Calculated properties

1. α-aluminum(III) oxide [R-3c, No. 167], O vacancy, charge -1, spin 1/2, about C1 symmetry, nucleus: Al with 5 O at 1.89 to 2.04 Å, with the most spin: HSE06 (remark: this charge is never the stable one) e²qQ/h of ²⁷Al -9.12 MHz, quadrupolar asymmetry parameter η$_Q$ 0.41, Voronoi spin population of the atom 0.234 electrons, integrated s spin density inside the atomic PAW sphere 0.076 electrons, p contribution to the site's PAW-sphere spin magnetisation 0.052 electrons, integrated d spin density inside the atomic PAW sphere 0.009 electrons